- Li3FeV4O12 in C2: derived from Berry phases for the Born charges (r2SCAN+U) maximum principal value of the vanadium Born effective charge tensor 6.34 e
- V$_{2}$HoCaO$_{6}$ in Pc: derived from Berry phases for the Born charges (r2SCAN+U) maximum principal value of the vanadium Born effective charge tensor 7.83 e